Computed values

transition-state theory on HSE06-D3(BJ)//r2SCAN+rVV10 gives trimethylindium adsorbed on a full inhibitor layer of aniline (bound by aniline + OH* → C6H6N* + H2O; 4.2 per nm²), less one molecule per cell, on a-HfO2 with an OH site density of 6.7 sites/nm² (in-plane cell area 1.19 nm²) (remark: not checked against measurements; one patch of a glass that a learned potential made; with estimated vibrations) an Arrhenius activation energy for molecular desorption (250 °C) of 0.72 eV, a log10 k_des (k_des in s⁻¹) for desorption of the intact molecule at 150 °C of 7.7, a log10 k_des (k_des in s⁻¹) for desorption of the intact molecule at 250 °C of 9.4 and a log10 k_des (k_des in s⁻¹) for desorption of the intact molecule at 350 °C of 10.5.
transition-state theory on optB88-vdW//r2SCAN+rVV10 predicts that the reaction [C4H9S]* + MoCp2H2 → H* + [C4H9S]MoH(C5H5)2 (MoCp2H2 = bis(cyclopentadienyl)dihydridomolybdenum) at a full inhibitor layer of butanethiol (bound by BuSH → C4H9S* + ½ H2; 6.1 per nm²) on clean (110) surface of tungsten (1.48 nm² supercell, gas pressure 10 Pa) (remark: not checked against measurements; from a constrained structure, not a true saddle; with estimated vibrations) has a log10 of the first-order rate constant for reaction of the adsorbed species, in s⁻¹, at 250 °C of -50.9.
r2SCAN+rVV10 predicts that H2 adsorbed on a full inhibitor layer of butyltrihydroxysilane (bound by Si(nBu)(OH)3 + OH* → SiC4H11O3* + H2O; 3.6 per nm²) on amorphous Al2O3 with 7.2 OH per nm² (1.11 nm² cell) (remark: one patch of a glass that a learned potential made; the slab has a lower form) has a minimum distance between hydrogen atoms of the molecule and surface hydrogen atoms of 2.52 Å and a q_Bader of the adsorbed molecule of 0.00 e.
transition-state theory on optB88-vdW//r2SCAN+rVV10 predicts that the reaction O-H* + Hf(NMe2)4 → O-Hf(NMe2)3* + HNMe2 (Hf(NMe2)4 = tetrakis(dimethylamido)hafnium) at a full inhibitor layer of (dimethylamino)trimethylsilane (bound by SiMe3(NMe2) + H* → SiC3H9* + C2H7N; 2.3 per nm²) on hydroxylated rutile SnO2(110) carrying 4.7 terminal OH per nm² and 4.7 bridging OH per nm² (1.29 nm² supercell, gas pressure 10 Pa) (remark: not checked against measurements; from a constrained structure, not a true saddle; may be too low, as electrons probably enter the slab's coarsely sampled conduction band; sensitive to the slab's thickness; with estimated vibrations) has a log10 of the first-order rate constant for reaction of the adsorbed species, in s⁻¹, at 250 °C of -13.4.